According to r2SCAN, an O atom (bonded to 3 In and 1 Ga; 3.57 Å from the defect) at an O vacancy holding one H (charge +1; as H on metal; the missing O was bonded to 1 In, 1 Ga and 1 Zn; nearest metals Ga at 2.0 Å, In at 2.3 Å, Zn at 2.5 Å, Ga at 2.8 Å and Ga at 3.2 Å) in amorphous InGaZnO₄ (remark: such values missed their lab check; a learned potential made the glass) has an electric quadrupole coupling constant C_Q of the O-17 nucleus of 2.20 MHz and a quadrupole asymmetry parameter η of 0.38.